{"formula": "amorphous multicomponent oxide with In, Ga and Zn cations in a mole ratio of 3:1:2", "case": "In atom (with a share of the trapped electrons; neighbours O at 2.15, 2.16, 2.23, 2.27 and 2.30 Å; nearest metal In at 2.96 Å; 4.3 Å from the defect) at interstitial H (charge -1; as a hydroxyl; nearest metals In at 2.7 Å, In at 2.8 Å, In at 2.8 Å, Ga at 2.9 Å and Zn at 3.3 Å)", "xc": "HSE06 on r2SCAN geometries", "remark": "such values missed their lab check, which had only other elements; a learned potential made the glass; it may ionize in a larger cell; metals trap two of the electrons, and in HSE06 such forms are almost never as stable as charge +1", "quadrupole coupling C_Q of ¹¹⁵In [MHz]": 185, "field-gradient asymmetry η": 0.23}
{"formula": "amorphous In-Ga-Zn oxide (In:Ga:Zn = 10:1:1)", "case": "In atom (bonded to 6 O; 3.69 Å from the defect) at interstitial H (charge -1; as a hydroxyl; nearest metals In at 2.6 Å, Ga at 2.7 Å, In at 2.7 Å, In at 3.1 Å and Zn at 3.2 Å)", "xc": "r2SCAN", "remark": "such values missed their lab check, which had only other elements; a learned potential made the glass; metals trap two of the electrons, and in HSE06 such forms are almost never as stable as charge +1; includes a lasting rearrangement of the glass", "quadrupole coupling C_Q of ¹¹⁵In [MHz]": 127, "field-gradient asymmetry η": 0.50}
{"formula": "amorphous-phase In2O3", "case": "In atom (bonded to 6 O; 2.62 Å from the defect) at interstitial H (charge +1; as a hydroxyl; nearest metals In at 2.6 Å, In at 2.6 Å, In at 2.9 Å, In at 3.0 Å and In at 3.2 Å)", "xc": "HSE06 on r2SCAN geometries", "remark": "such values missed their lab check, which had only other elements; a learned potential made the glass", "quadrupole coupling C_Q of ¹¹⁵In [MHz]": -229}
{"formula": "a-InGaZnO4 obtained at a quenching rate of 3 K ps⁻¹", "case": "In atom (bonded to 5 O at 2.06 to 2.23 Å), quenched, defect-free, sample ID 2", "xc": "r2SCAN", "remark": "such values missed their lab check, which had only other elements; a learned potential made the glass; the sign means little, as η is near 1", "quadrupole coupling C_Q of ¹¹⁵In [MHz]": 237, "field-gradient asymmetry η": 0.92}
{"formula": "amorphous In-Ga-Zn oxide (In:Ga:Zn = 2:1:2)", "case": "In atom (bonded to 6 O at 2.09 to 2.46 Å), defect-free, quenched sample 2", "xc": "HSE06 on r2SCAN geometries", "remark": "such values missed their lab check, which had only other elements; a learned potential made the glass", "quadrupole coupling C_Q of ¹¹⁵In [MHz]": 272}
{"formula": "amorphous In-Ga-Zn oxide (In:Ga:Zn = 5:1:3)", "case": "In atom (bonded to 5 O at 2.00 to 2.25 Å), defect-free, quenched sample 2", "xc": "r2SCAN with semicore states", "remark": "such values missed their lab check, which had only other elements; a learned potential made the glass", "quadrupole coupling C_Q of ¹¹⁵In [MHz]": -195}
{"formula": "amorphous In-Ga oxide (In:Ga = 3:1)", "case": "In atom (bonded to 6 O; 3.67 Å from the defect) at an O vacancy (charge +2; the missing O was bonded to 2 In and 1 Ga; nearest metals In at 2.4 Å, In at 2.5 Å, Ga at 3.0 Å, In at 3.2 Å and Ga at 3.4 Å)", "xc": "r2SCAN", "remark": "such values missed their lab check, which had only other elements; a learned potential made the glass; the sign means little, as η is near 1", "quadrupole coupling C_Q of ¹¹⁵In [MHz]": -209, "field-gradient asymmetry η": 0.93}
{"formula": "amorphous multicomponent oxide with In, Ga and Zn cations in a mole ratio of 1:1:2", "case": "In atom (bonded to 6 O; 3.74 Å from the defect) at an O vacancy holding one H (charge +1; as H on metal; the missing O was bonded to 1 In, 1 Ga and 2 Zn; nearest metals Zn at 2.0 Å, Zn at 2.0 Å, In at 2.2 Å, Ga at 2.5 Å and Zn at 3.4 Å)", "xc": "HSE06 on r2SCAN geometries", "remark": "such values missed their lab check, which had only other elements; a learned potential made the glass", "quadrupole coupling C_Q of ¹¹⁵In [MHz]": 208}
{"formula": "indium gallium oxide (amorphous, 1 In per 1 Ga)", "case": "In atom (bonded to 6 O at 2.03 to 2.41 Å), quenched, defect-free, sample ID 1", "xc": "r2SCAN", "remark": "such values missed their lab check, which had only other elements; a learned potential made the glass", "quadrupole coupling C_Q of ¹¹⁵In [MHz]": -296, "field-gradient asymmetry η": 0.50}
{"formula": "amorphous multicomponent oxide with In, Ga and Zn cations in a mole ratio of 3:2:1", "case": "In atom (neighbours O at 2.01, 2.06, 2.11 and 2.15 Å; nearest metal Ga at 3.27 Å; 3.5 Å from the defect) at interstitial H (charge +1; as a hydroxyl; nearest metals Ga at 2.4 Å, Ga at 2.7 Å, In at 2.8 Å, Ga at 3.1 Å and Ga at 3.4 Å)", "xc": "HSE06 on r2SCAN geometries", "remark": "such values missed their lab check, which had only other elements; a learned potential made the glass", "quadrupole coupling C_Q of ¹¹⁵In [MHz]": -367, "field-gradient asymmetry η": 0.45}
{"formula": "amorphous multicomponent oxide with In, Ga and Zn cations in a mole ratio of 2:1:1", "case": "In atom (bonded to 6 O at 2.15 to 2.27 Å), quenched, defect-free, sample ID 7", "xc": "LAK on r2SCAN geometries", "remark": "such values missed their lab check, which had only other elements; a learned potential made the glass", "quadrupole coupling C_Q of ¹¹⁵In [MHz]": -139}
{"formula": "amorphous multicomponent oxide with In, Ga and Zn cations in a mole ratio of 4:1:1", "case": "In atom (bonded to 6 O; 3.75 Å from the defect) at an O vacancy (charge +2; the missing O was bonded to 4 In; nearest metals In at 2.2 Å, In at 2.2 Å, In at 2.7 Å, In at 3.4 Å and In at 3.7 Å)", "xc": "r2SCAN", "remark": "such values missed their lab check, which had only other elements; a learned potential made the glass; includes a lasting rearrangement of the glass; the sign means little, as η is near 1", "quadrupole coupling C_Q of ¹¹⁵In [MHz]": 207, "field-gradient asymmetry η": 0.98}
{"formula": "amorphous multicomponent oxide with In, Ga and Zn cations in a mole ratio of 2:2:1", "case": "In atom (bonded to 5 O at 2.03 to 2.19 Å), quenched, defect-free, sample ID 5", "xc": "HSE06 on r2SCAN geometries", "remark": "such values missed their lab check, which had only other elements; a learned potential made the glass", "quadrupole coupling C_Q of ¹¹⁵In [MHz]": -238}
{"formula": "amorphous multicomponent oxide with In, Ga and Zn cations in a mole ratio of 2:3:1", "case": "In atom (bonded to 5 O; 3.74 Å from the defect) at an O vacancy (charge +2; the missing O was bonded to 1 In and 2 Ga; nearest metals In at 2.2 Å, Ga at 2.2 Å, Ga at 2.3 Å, In at 3.4 Å and Zn at 3.4 Å)", "xc": "HSE06 on r2SCAN geometries", "remark": "such values missed their lab check, which had only other elements; a learned potential made the glass", "quadrupole coupling C_Q of ¹¹⁵In [MHz]": 128}
{"formula": "amorphous multicomponent oxide with In, Ga and Zn cations in a mole ratio of 5:1:6", "case": "In atom (neighbours O at 2.13, 2.18, 2.24, 2.27 and 2.27 Å; H at 1.84 Å; nearest metal Zn at 2.85 Å; 1.84 Å from the defect) at interstitial H (charge -1; as H on metal; nearest metals In at 1.8 Å, Zn at 2.2 Å, Zn at 2.5 Å, Zn at 3.2 Å and In at 3.3 Å)", "xc": "HSE06 on r2SCAN geometries", "remark": "such values missed their lab check, which had only other elements; a learned potential made the glass; usually not the lowest form at this charge", "quadrupole coupling C_Q of ¹¹⁵In [MHz]": -261, "field-gradient asymmetry η": 0.49}
{"formula": "amorphous In-Zn oxide (In:Zn = 1:2)", "case": "In atom (bonded to 4 O and 1 H; to 5 O without the defect; 2.13 Å from the defect) at interstitial H (charge -1; as H on metal; nearest metals Zn at 1.7 Å, Zn at 1.8 Å, In at 2.1 Å, Zn at 3.1 Å and Zn at 3.7 Å)", "xc": "HSE06 on r2SCAN geometries", "remark": "such values missed their lab check, which had only other elements; a learned potential made the glass; usually not the lowest form at this charge", "quadrupole coupling C_Q of ¹¹⁵In [MHz]": 263}
{"formula": "indium zinc oxide (amorphous, 5 In per 1 Zn)", "case": "In atom (bonded to 6 O at 2.12 to 2.41 Å), quenched, defect-free, sample ID 1", "xc": "LAK on r2SCAN geometries", "remark": "such values missed their lab check, which had only other elements; a learned potential made the glass", "quadrupole coupling C_Q of ¹¹⁵In [MHz]": -216}
{"formula": "indium gallium oxide (amorphous, 2 In per 1 Ga)", "case": "In atom (bonded to 5 O at 2.05 to 2.60 Å), quenched, defect-free, sample ID 2", "xc": "r2SCAN with semicore states", "remark": "such values missed their lab check, which had only other elements; a learned potential made the glass", "quadrupole coupling C_Q of ¹¹⁵In [MHz]": 201}
{"formula": "amorphous multicomponent oxide with In, Ga and Zn cations in a mole ratio of 1:3:6", "case": "In atom (bonded to 5 O; 2.72 Å from the defect) at interstitial H (charge -1; as a hydroxyl; nearest metals Ga at 2.4 Å, Zn at 2.6 Å, In at 2.7 Å, In at 2.7 Å and Zn at 3.0 Å)", "xc": "LAK on r2SCAN geometries", "remark": "such values missed their lab check, which had only other elements; a learned potential made the glass; metals trap two of the electrons, and in HSE06 such forms are almost never as stable as charge +1", "quadrupole coupling C_Q of ¹¹⁵In [MHz]": 239}